Computed values

Q: What does rev-vdW-DF2 give for IrSnSe4 (space group P2/m)?
A: The bulk modulus is 54 GPa.

Q: What does r2SCAN give for Ba3SrPo4 (space group Pm-3m)?
A: The bulk modulus is 28 GPa.